formula, space group, system, functional, remark, result
Ge3S5Te, P31m, -, LDA, -, cell volume per atom 20.3 Å³ per atom
Sn5Ge4Si, Imm2, pressurized to 2 GPa, r2SCAN, without LO-TO splitting, top zone-centre optical mode 356 cm^-1